Calculated properties

compound & system & functional & remark & E_ads − E_ads(clean surface), positive if weaker [eV] \\
\hline
CHOH on the (0001) surface of ruthenium precovered with 3.9 oxygen atoms per nm² & 1.02 nm² of surface per periodic cell & optB88-vdW//rev-vdW-DF2 & the same calculation in rev-vdW-DF2 missed its lab check on clean surfaces; an adsorbed state may be short-lived & -0.02 \\